Calculated properties

Within LDA, the yttrium copper silver carbide Y2CuAgC in P4/mmm, #123 is found to have a calculated bandgap of 0.00 eV.
the scandium gallium aluminum nitride ScGa2AlN4 in Cmmm, #65 (+1% (010) biaxial strain) was studied in GW (G₀W₀@r2SCAN), where its calculated bandgap equals 1.47 eV.